Computed values

With MACE-MPA-0 (machine-learned potential), we obtain for tetragonal silver copper antimonide AgCuSb (I4/mmm) a bulk modulus of 64 GPa.
Calculations on InAlTe2 (R3m) with PET-OMAD-S (machine-learned potential) yield a bulk modulus of 40 GPa.
With DFT-PBEsol, we obtain for tetragonal intermetallic Ru2NiCu (P4/mmm) a bulk modulus of 262 GPa.
Calculations on monoclinic Sb2Te5 (C2/m) with MACE-MPA-0+D3(BJ) (machine-learned potential) (remark: doubtful: it relaxed to a cell whose proportions differ from the given one's by over 8%) yield a bulk modulus of 23 GPa.
With PET-OMat-S (machine-learned potential), we obtain for orthorhombic intermetallic Sr4Ag (Fmmm) a bulk modulus of 15 GPa.
With DFT-PBEsol, we obtain for SnSi8C (Cm) a bulk modulus of 95 GPa.
Calculations on triclinic Cu4YLa3S4Te4 (P1) with DFT-r2SCAN yield a bulk modulus of 66 GPa.
With SevenNet-l3i5 (machine-learned potential), we obtain for rhombohedral intermetallic Co2Cu5Al (R-3m) a bulk modulus of 187 GPa.
With DFT-PBEsol, we obtain for trigonal cesium lithium chromium bromide Cs2LiCrBr6 (P-3m1) a bulk modulus of 13 GPa.
With PET-OMat-S+D3(BJ) (machine-learned potential), we obtain for Bi3Sb3Se4S2Te3 (P1) a bulk modulus of 34 GPa.
With PET-MAD-S 1.6 (machine-learned potential), we obtain for RuRhPt2Al4 (P4mm) a bulk modulus of 180 GPa.
With PET-MAD-S 1.6+D3(BJ) (machine-learned potential), we obtain for tetragonal francium cadmium phosphide FrCdP (P4/nmm) a bulk modulus of 32 GPa.
Calculations on orthorhombic zirconium zinc nitride Zr2ZnN (Cmcm) with DFT-PBEsol yield a bulk modulus of 153 GPa.
With DFT-r2SCAN, we obtain for Sc6TeSe (Amm2) a bulk modulus of 71 GPa.
Calculations on Zr3Rh2AuAl3 (P-62m) with DFT-PBEsol yield a bulk modulus of 155 GPa.
Calculations on tetragonal intermetallic YNiAl5 (P4/mmm) with DFT-PBEsol yield a bulk modulus of 97 GPa.
With DFT-HSE06, we obtain for chalcopyrite BeSiAs2 (I-42d) a bulk modulus of 85 GPa.
Calculations on rhombohedral lutetium zirconium titanium oxide Lu4ZrTi3O14 (R-3m) with MACE-MPA-0 (machine-learned potential) yield a bulk modulus of 187 GPa.
With PET-MAD-S 1.6 (machine-learned potential), we obtain for trigonal intermetallic Pt4CuAg3Bi8 (P-3m1) a bulk modulus of 72 GPa.
With DFT-PBEsol, we obtain for Y8IrZn2 (C2/m) a bulk modulus of 57 GPa.
With MACE-MPA-0 (machine-learned potential), we obtain for NaLi3NpO5 (Cm) a bulk modulus of 63 GPa.
With SevenNet-0 (machine-learned potential), we obtain for rhombohedral intermetallic Sc4Pt2AgZn (R-3m) a bulk modulus of 103 GPa.
Calculations on tetragonal barium lead chloride BaPbCl4 (P4/mmm) with optB88-vdW yield a bulk modulus of 39 GPa.
With PET-OMat-S (machine-learned potential), we obtain for trigonal intermetallic CoAu2AgIn (P3m1) a bulk modulus of 90 GPa.